compound	space group	method	first-neighbor distance r(Si–O) [angstrom]	first-neighbor distance r(Ni–O) [angstrom]	first-neighbor distance r(Mg–O) [angstrom]
MgNiSi2O6	#61	r²SCAN+U	1.59	1.99	2.01